DFT results

Crystal, Case, Functional, Result
cluster of 2 Bi atoms on Ir(111), minimum-energy surface-parallel geometry, r²SCAN+rVV10, minimum Bi-Bi interatomic distance in the cluster 3.57 Å; d_min to surface Ir 2.68 Å; cluster charge by Bader (QTAIM) partitioning 1.08 e; net Hirshfeld spin moment of the cluster 0.0 μ_B; adhesion energy relative to the free cluster frozen in its supported geometry (positive = bound) 7.72 eV
a 4-atom Bi cluster on monolayer 1T-SnS2, lowest heaped or upright form, r²SCAN+rVV10, minimum Bi-Bi interatomic distance in the cluster 2.97 Å; d_min to surface S 3.72 Å; cluster charge by Bader (QTAIM) partitioning 0.23 e; net Hirshfeld spin moment of the cluster 0.0 μ_B; adhesion energy relative to the free cluster frozen in its supported geometry (positive = bound) 0.61 eV
a 2-atom Bi cluster on bare GaAs(110), lowest flat-lying form, r²SCAN+rVV10, minimum Bi-Bi interatomic distance in the cluster 2.95 Å; d_min to surface Ga 2.70 Å; cluster charge by Bader (QTAIM) partitioning 0.26 e; net Hirshfeld spin moment of the cluster 0.0 μ_B; adhesion energy relative to the free cluster frozen in its supported geometry (positive = bound) 2.19 eV
a 3-atom Bi cluster on monolayer 1T-PtSe2, lowest flat-lying form, r²SCAN+rVV10, minimum Bi-Bi interatomic distance in the cluster 2.89 Å; d_min to surface Se 2.91 Å; cluster charge by Bader (QTAIM) partitioning 0.50 e; net Hirshfeld spin moment of the cluster 0.2 μ_B; adhesion energy relative to the free cluster frozen in its supported geometry (positive = bound) 1.05 eV